Calculated properties

DFT-HSE06 run on monoclinic hafnium oxide, Os_{Hf} center, total magnetic moment 1 μB for q = +3 and 2 μB for q = +2 (remark: such values missed their lab check) finished: emission FWHM at 0 K for electron capture in charge state +3 = 0.50 eV
RPBE//rev-vdW-DF2 run on reaction hfac* + O* → CF3C(O)CC(CF3)O* + OH* on Cu(111), hfac: hexafluoroacetylacetonate (remark: not checked against measurements) finished: reaction energy at infinite separation of the adsorbed species = 0.05 eV
r2SCAN+rVV10//rev-vdW-DF2 run on dissociation of MoO(OH)Br₂* into MoOBr₂* and OH* on Mo/N-terminated β-Mo₂N(001) (remark: this method puts whole depositions too far uphill) finished: reaction energy at infinite separation of the adsorbed species = 0.95 eV
harmonic transition-state theory on optB88-vdW//rev-vdW-DF2 run on reaction cyclo[C(CH2CH3)CH2CHCHCHCH]* → PhEt* + H* on Mo(321), PhEt: ethylbenzene (remark: the same calculation in rev-vdW-DF2 missed its lab check on barriers) finished: log10 of the forward rate coefficient in s⁻¹ at 200 °C = 11.4, log10 of the forward rate coefficient in s⁻¹ at 300 °C = 11.8, log10 of the forward rate coefficient in s⁻¹ at 400 °C = 12.1, log10 of the reverse rate constant in s⁻¹ at 300 °C, per site at unit coverages = 3.9
DFT-r2SCAN run on InGaZnO₄ (amorphous, low density, 5.53 g/cm³), O atom (bonded to 2 Ga and 1 Zn; 2.96 Å from the defect) at interstitial H (charge -1; as a hydroxyl; nearest metals Ga at 2.4 Å, In at 2.6 Å, In at 2.8 Å, Ga at 2.8 Å and In at 2.8 Å) (remark: such values missed their lab check; a learned potential made the glass; the structure isn't a minimum in HSE06; metals trap two of the electrons, and in HSE06 such forms are almost never as stable as charge +1; includes a lasting rearrangement of the glass) finished: oxygen-17 quadrupolar coupling C_Q = 4.61 MHz, asymmetry parameter of the nuclear quadrupole interaction = 0.59
transition-state theory on r2SCAN+rVV10 run on amorphous Si2N2O, reaction Si-O + HBr → Si-Br + H-O of one molecule with one Si-O bond, at one 1.64 Å bond picked as typical, with the attacked Si bonded to 1 O and 3 N, and the leaving O to 2 Si at an angle of 126° to the bond (remark: not checked against measurements; a learned potential made the glass; the highest of 2 saddles; rough, as the saddle's unstable mode wasn't resolved; no tunnelling or back reaction) finished: log10 prefactor (s⁻¹, incl. ZPE term, 25 °C) = 11.0, common logarithm of the rate constant in s⁻¹ at T = 400 °C, given a molecule neighboring the bond = -10.2, common logarithm of the rate per bond in s⁻¹ at sorption equilibrium with 1 bar of gas at 400 °C = -20.0, log10 prefactor (s⁻¹, incl. ZPE term, 400 °C) = 11.7, common logarithm of the rate constant in s⁻¹ at T = 900 °C, given a molecule neighboring the bond = -0.6, common logarithm of the rate per bond in s⁻¹ at sorption equilibrium with 1 bar of gas at 900 °C = -9.3
DFT-HSE06 run on oxygen vacancy with 2 incorporated fluorine atoms near the interface of amorphous SiO₂ on amorphous InGaZnO₄, z = 0.8 Å into amorphous InGaZnO₄, with z = 0 at interface 1 (remark: one site in one model; a lower structure may be missing; not checked against measurements) finished: passivation energy with respect to molecular F₂ for EF at midgap of amorphous InGaZnO₄ (exothermic < 0) = -5.03 eV, E_pass for passivation with 2 HF molecules and H₂ evolution, negative if exothermic, EF = midgap of amorphous InGaZnO₄ = 0.78 eV
HSE06 on r2SCAN+rVV10 geometries run on vacancy-compensated Mg-doped Pca2₁ Hf₀.₅Zr₀.₅O₂, Mg on 3.12% of cation sites and vacancies on 1.56% of O sites, (111) film, biaxial strain ε = -2%, one Zr₁₆Hf₁₅MgO₆₃ quasirandom cell, lowest-lying unconstrained +P to −P path found, 32 f.u. (remark: not checked against measurements) finished: switching barrier Eb = 29.4 meV per formula unit